Computed values

| Formula | Case | Theory | Bond angle O-H-Mg [degrees] | Distance H···O (to the nearest acceptor that the O-H faces) [Å] | Distance O···O (to the nearest acceptor that the O-H faces) [Å] | Angle O-H···O (to the nearest acceptor that the O-H faces) [degrees] |
|---|---|---|---|---|---|---|
| sapphire (Al2O3) | interstitial H adjacent to Mg on the Al site, charge 0, C1 symmetry, atom: the defect's H, with 1 O and 1 Mg as neighbours | r2SCAN | 91 | 1.72 | 2.65 | 154 |